Computed values

amorphous Si3N4 with 4.3 NH2 and 4.3 NH per nm², reaction [C2H3O2]* + Ti(NMe2)4 → NMe2* + [C2H3O2]Ti(NMe2)3 (Ti(NMe2)4 = tetrakis(dimethylamido)titanium) at a full inhibitor layer of acetic acid (bound by AcOH + NH2* → C2H3O2* + NH3; 4.3 per nm²), less one molecule per cell,, 1.16 nm² cell, gas at 10 Pa by transition-state theory on rev-vdW-DF2//r2SCAN+rVV10 (remark: not checked against measurements; its edge-sharing tetrahedra may be unusually reactive; one patch of a glass that a learned potential made; the slab has a lower form; with estimated vibrations) -> log10 of the first-order rate constant for reaction of the adsorbed species, in s⁻¹, at 250 °C -16.5
amorphous TiO2 with 4.1×10¹⁴ OH/cm², reaction MoCl5 → MoCl4* + Cl* at a full inhibitor layer of bis(dimethylamino)dimethylsilane (bound by SiMe2(NMe2)2 + H* → SiC4H12N* + C2H7N; 2.0 per nm²), 1.46 nm² supercell, gas pressure 10 Pa by transition-state theory on rev-vdW-DF2//r2SCAN+rVV10 (remark: not checked against measurements; one patch of a glass that a learned potential made; the adsorbed precursor is ionized, so this holds only at about one per cell; with estimated vibrations) -> log10 of the first-order rate constant for reaction of the adsorbed species, in s⁻¹, at 400 °C 8.8
amorphous Al2O3 with 7.2×10¹⁴ OH/cm², reaction MoOF4 → MoOF3* + F* at a full inhibitor layer of bis(dimethylamino)dimethylsilane (bound by SiMe2(NMe2)2 + H* → SiC4H12N* + C2H7N; 1.8 per nm²), 1.11 nm² supercell, gas pressure 10 Pa by transition-state theory on optB88-vdW//r2SCAN+rVV10 (remark: not checked against measurements; from a constrained structure, not a true saddle; one patch of a glass that a learned potential made; the slab has a lower form; the top may be a constrained point on the way into the layer; with estimated vibrations) -> log10 of the first-order rate constant for reaction of the adsorbed species, in s⁻¹, at 400 °C 5.4
clean Ru(0001) surface, reaction [C2H3O2]* + Ru(EtCp)2 → EtCp* + [C2H3O2]Ru(EtCp)* (Ru(EtCp)2 = bis(ethylcyclopentadienyl)ruthenium) at a full inhibitor layer of acetic acid (bound by AcOH → C2H3O2* + ½ H2; 7.6 per nm²), less one molecule per cell,, 1.57 nm² supercell, gas pressure 10 Pa by transition-state theory on rev-vdW-DF2//r2SCAN+rVV10 (remark: not checked against measurements; from a constrained structure, not a true saddle; with estimated vibrations) -> log10 of the first-order rate constant for reaction of the adsorbed species, in s⁻¹, at 250 °C -31.5
Cu2O(100) with 5.6×10¹⁴ cm⁻² bridging OH (copper native oxide model), reaction Hf(NMe2)4 → Hf(NMe2)3* + NMe2* (Hf(NMe2)4 = tetrakis(dimethylamido)hafnium) at a full inhibitor layer of butylphosphonic acid (bound by BuPO3H2 + OH* → PC4H10O3* + H2O; 5.6 per nm²), less one molecule per cell,, 1.43 nm² supercell, gas pressure 10 Pa by transition-state theory on optB88-vdW//r2SCAN+rVV10 (remark: not checked against measurements; from a constrained structure, not a true saddle; the reference layer relaxed to a lower form; with estimated vibrations) -> log10 of the first-order rate constant for reaction of the adsorbed species, in s⁻¹, at 250 °C -69.6
amorphous SiO2 with 4.1×10¹⁴ OH/cm², reaction O-[C5H13O2Si]* + Hf(NMe2)4 → O-Hf(NMe2)3* + [C5H13O2Si]NMe2 (Hf(NMe2)4 = tetrakis(dimethylamido)hafnium) at a full inhibitor layer of trimethoxy(propyl)silane (bound by Si(nPr)(OMe)3 + H* → SiC5H13O2* + CH4O; 2.8 per nm²), 1.45 nm² supercell, gas pressure 10 Pa by transition-state theory on rev-vdW-DF2//r2SCAN+rVV10 (remark: not checked against measurements; one patch of a glass that a learned potential made; the slab has a lower form; with estimated vibrations) -> log10 of the first-order rate constant for reaction of the adsorbed species, in s⁻¹, at 250 °C -19.5
hydroxylated m-ZrO2(-111) with 4.5 bridging OH/nm², reaction O-H* + MoOF4 → O-MoF4(OH)*, 1.33 nm² supercell, gas pressure 10 Pa by transition-state theory on rev-vdW-DF2//r2SCAN+rVV10 (remark: this method missed its lab check on sticking probabilities; includes a rearrangement of the surface; other bonds change too; with estimated vibrations) -> log10 of the first-order rate constant for reaction of the adsorbed species, in s⁻¹, at 250 °C -0.9
amorphous HfO2 with 6.7 OH per nm², reaction O-H* + HfCl4 → O-HfCl3* + HCl at a full inhibitor layer of 2,2,6,6-tetramethyl-3,5-heptanedione (enol) (bound by Hthd + OH* → C11H19O2* + H2O; 1.7 per nm²), 1.19 nm² cell, gas at 10 Pa by transition-state theory on ωB97M-V//r2SCAN+rVV10 (remark: not checked against measurements; a surface atom is drawn up, over an unknown barrier; an unconfirmed saddle; one patch of a glass that a learned potential made; with estimated vibrations) -> log10 of the first-order rate constant for reaction of the adsorbed species, in s⁻¹, at 250 °C 3.0
clean Mo(110) surface, reaction [C4H7O]* + Mo(NtBu)2(NMe2)2 → NMe2* + [C4H7O]Mo(NtBu)2(NMe2)* (Mo(NtBu)2(NMe2)2 = bis(tert-butylimido)bis(dimethylamido)molybdenum) at a full inhibitor layer of butanal (bound by butanal → C4H7O* + ½ H2; 5.9 per nm²), 1.54 nm² supercell, gas pressure 10 Pa by transition-state theory on optB88-vdW//r2SCAN+rVV10 (remark: not checked against measurements; a structure isn't fully relaxed; from a constrained structure, not a true saddle; with estimated vibrations) -> log10 of the first-order rate constant for reaction of the adsorbed species, in s⁻¹, at 250 °C -46.2
amorphous MoO3 slab with a surface OH density of 4.1 per nm², modeling the native oxide on molybdenum, reaction [C6H6N]* + HfCl4 → Cl* + [C6H6N]HfCl3 at a full inhibitor layer of aniline (bound by aniline + OH* → C6H6N* + H2O; 2.7 per nm²), 1.46 nm² supercell, gas pressure 10 Pa by transition-state theory on optB88-vdW//r2SCAN+rVV10 (remark: not checked against measurements; from a constrained structure, not a true saddle; one patch of a glass that a learned potential made; the products lie above the transition state; with estimated vibrations) -> log10 of the first-order rate constant for reaction of the adsorbed species, in s⁻¹, at 250 °C -2.1
bare TiN(100), reaction RuCp2 → C10H9Ru* + H* (by C-H scission, with the H going to the surface's N; RuCp2 = bis(cyclopentadienyl)ruthenium) at a full inhibitor layer of ethanol (bound by EtOH → C2H5O* + ½ H2; 6.7 per nm²), 1.78 nm² cell, gas at 10 Pa by transition-state theory on rev-vdW-DF2//r2SCAN+rVV10 (remark: not checked against measurements; from a constrained structure, not a true saddle; with estimated vibrations) -> log10 of the first-order rate constant for reaction of the adsorbed species, in s⁻¹, at 250 °C -28.3
clean W(110) surface, reaction HfCl4 → HfCl3* + Cl* at a full inhibitor layer of diethyl disulfide (bound by Et2S2 → 2 C2H5S*; 2.7 per nm²), 1.48 nm² supercell, gas pressure 10 Pa by transition-state theory on rev-vdW-DF2//r2SCAN+rVV10 (remark: not checked against measurements; from a constrained structure, not a true saddle; the inhibitors move aside, over an unknown barrier; the top may be a constrained point on the way into the layer; with estimated vibrations) -> log10 of the first-order rate constant for reaction of the adsorbed species, in s⁻¹, at 250 °C 7.4
H-passivated Si(110) with a single H bonded to every outermost Si atom, reaction Si-H* + BCl3 → Si-BCl2* + HCl, 1.25 nm² supercell, gas pressure 10 Pa by transition-state theory on optB88-vdW//r2SCAN+rVV10 (remark: r2SCAN+rVV10 missed its lab check on sticking probabilities; with estimated vibrations) -> log10 of the first-order rate constant for reaction of the adsorbed species, in s⁻¹, at 250 °C -6.6
amorphous Si2N2O with 1.7 NH2, 3.4 OH and 3.4 NH per nm², reaction O-[C3H9Si]* + MoCl5 → O-MoCl4* + [C3H9Si]Cl at a full inhibitor layer of (dimethylamino)trimethylsilane (bound by SiMe3(NMe2) + H* → SiC3H9* + C2H7N; 2.5 per nm²), less one molecule per cell,, 1.18 nm² cell, gas at 10 Pa by transition-state theory on HSE06-D3(BJ)//r2SCAN+rVV10 (remark: not checked against measurements; its edge-sharing tetrahedra may be unusually reactive; its electronic state is in doubt; one patch of a glass that a learned potential made; the slab has a lower form; with estimated vibrations) -> log10 of the first-order rate constant for reaction of the adsorbed species, in s⁻¹, at 400 °C -6.5
disordered RuO2 layer on Ru(0001), with 3.8 OH per nm² (a model of ruthenium's native oxide), reaction Ru(tmm)(CO)3 → C7H5O3Ru* + H* (by C-H scission; Ru(tmm)(CO)3 = tricarbonyl(trimethylenemethane)ruthenium), 1.57 nm² cell, gas at 10 Pa by transition-state theory on optB88-vdW//r2SCAN+rVV10 (remark: r2SCAN+rVV10 missed its lab check on sticking probabilities; includes a change of the surface's moments; its electronic state is in doubt; one patch of a glass that a learned potential made; the adsorbed molecule has a nearly broken bond; with estimated vibrations) -> log10 of the first-order rate constant for reaction of the adsorbed species, in s⁻¹, at 250 °C 3.3
Si0.5Ge0.5(100)-(2×1) slab with one Cl adsorbed on each atom of the surface dimers, reaction Ge2H6 → GeH2(GeH3)* + H*, 1.22 nm² supercell, gas pressure 10 Pa by transition-state theory on ωB97M-V//r2SCAN+rVV10 (remark: r2SCAN+rVV10 missed its lab check on sticking probabilities; a lower, reacted state exists; one random arrangement of the alloy; with estimated vibrations) -> log10 of the first-order rate constant for reaction of the adsorbed species, in s⁻¹, at 250 °C -6.4
wurtzite CoO(0001) with 5.7 bridging OH per nm² (a model of cobalt's native oxide), reaction [C6H5N]H* + MoCl5 → [C6H5N]MoCl4* + HCl at a full inhibitor layer of aniline (bound by aniline + OH* → C6H6N* + H2O; 3.6 per nm²), 1.40 nm² cell, gas at 10 Pa by transition-state theory on rev-vdW-DF2//r2SCAN+rVV10 (remark: not checked against measurements; from a constrained structure, not a true saddle; its electronic state is in doubt; the adsorbed precursor is ionized, so this holds only at about one per cell; this method nearly closes the oxide's gap; with estimated vibrations) -> log10 of the first-order rate constant for reaction of the adsorbed species, in s⁻¹, at 400 °C 7.0
AlN(0001), with NH2 on three in four of the top Al atoms and NH3 on the rest, carrying the product of Mo(CO)6 → Mo(CO)5* + CO, reaction Mo(CO)5* + H2 → Mo(CO)4(H2)* + CO, 1.00 nm² supercell, gas pressure 10 Pa by transition-state theory on optB88-vdW//r2SCAN+rVV10 (remark: not checked against measurements; a lower path may exist; the ligand could probably leave far faster unaided; the polar slab has an unscreened field; the saddle may be that of another motion) -> log10 of the first-order rate constant for reaction of the adsorbed species, in s⁻¹, at 250 °C 0.8
bare Cu(111), reaction HfCp(NMe2)3 → Hf(C5H5)(NMe2)2* + NMe2* (HfCp(NMe2)3 = (cyclopentadienyl)tris(dimethylamido)hafnium) at a full inhibitor layer of diethyl sulfide (bound by Et2S → C4H9S* + ½ H2; 2.7 per nm²), 1.48 nm² cell, gas at 10 Pa by transition-state theory on optB88-vdW//r2SCAN+rVV10 (remark: not checked against measurements; the inhibitors move aside, over an unknown barrier; with estimated vibrations) -> log10 of the first-order rate constant for reaction of the adsorbed species, in s⁻¹, at 250 °C -15.5
clean Co(0001) surface, reaction Zr(NMe2)4 → Zr(NMe2)3* + NMe2* (Zr(NMe2)4 = tetrakis(dimethylamido)zirconium), 0.84 nm² supercell, gas pressure 10 Pa by transition-state theory on optB88-vdW//r2SCAN+rVV10 (remark: r2SCAN+rVV10 missed its lab check on sticking probabilities; crowded by its periodic images) -> log10 of the first-order rate constant for reaction of the adsorbed species, in s⁻¹, at 250 °C 7.8